{"compound": "YNb2Al4", "space_group": "I4/mmm, #139", "method": "MVS", "density of states within about 0.2 eV of the Fermi level [states/eV per atom]": 0.406}